ordered W₀.₅Mo₀.₅O₃ (P4cc, No. 103) | DFT-PBEsol (remark: doubtful) | harmonic mean of the directional hole effective masses: 1.806 m0